{"compound": "amorphous InGaZnO4 (cooled at 3 K/ps)", "system": "Zn atom (bonded to 4 O; 3.27 Å from the defect) at interstitial H (charge +1; as a hydroxyl; nearest metals Zn at 2.5 Å, In at 2.6 Å, Ga at 2.9 Å, Zn at 2.9 Å and Zn at 3.1 Å)", "method": "LAK on r²SCAN geometries", "remark": "such values missed their lab check; a learned potential made the glass; includes a lasting rearrangement of the glass", "zinc-67 quadrupolar coupling C_Q [MHz]": 21.8}